tetragonal PdFeAs [P4/nmm]; PET-OMat-S (machine-learned potential) (remark: without LO-TO splitting); top zone-centre optical mode 313 cm⁻¹
Cd2FeHgTe4 [Pmm2], +1.5% uniaxial strain along [010]; r2SCAN; largest atomic spin magnetic moment 3.433 Bohr magnetons; energy difference ΔE with respect to the unstrained lattice 0.993 meV atom⁻¹; uniaxial stress (tension positive) 0.633 GPa